DFT results

Task: estimate the r2SCAN+rVV10 result for the ligand transfer F* + AlCl(CH3)2 → CH3* + AlFCl(CH3), which hands CH3 to a top Sc atom (originally bonded to 6 F) on six-coordinated surface site of ScF$_{3}$(100) (surface area of 1.62 nm² per cell).
Answer: length of the newly formed C-Sc bond in the product 2.17 Å